First-principles data

(311)-oriented ScNiIn surface (space group No. 51), without spin polarization by DFT (r2SCAN) → E$_{surf}$ 1.3 J m-2
Na2La2Th5 (space group P-3m1) by r2SCAN+rVV10 → elongation of the equilibrium crystal habit 1, flatness of the Wulff construction 3.29, dominant facet family's share of the equilibrium crystal shape (ECS) area 61 %, weighted surface energy of the Wulff shape 0.55 J m-2, 5 nm particle formation energy 0.213 eV atom⁻¹, sphericity Ψ of the equilibrium particle shape 0.72
CsCuSc2S4 (space group P2/m) by r2SCAN+rVV10 → formation energy from the elements -1.8 eV atom⁻¹
(001)-oriented Lu$_{2}$Os surface (space group No. 139) by DFT (r2SCAN) → WF 3.3 eV
CaTbFe2Si4 (space group Pm), (001) surface, no spin by DFT (PBEsol) → E$_{surf}$ 1.6 J m-2
malayaite (CaSnSiO$_{5}$) by DFT (r2SCAN) → E$_{b}$ (hydrogenic donor) 45.04 meV, donor Bohr radius 11.0 angstrom, static dielectric constant for point-charge screening 15.2
Na2Sn3O7 (space group P-1) by r2SCAN+rVV10 → mass density 5.13 g/cm³, energy above the lowest-energy combination of other phases 76 meV/atom, cohesive energy 4.61 eV atom⁻¹
Eu$_{6}$Cu$_{22}$Cd (space group No. 225) by DFT (r2SCAN) → modulus of elasticity in shear 32 GPa, tensile modulus 84 GPa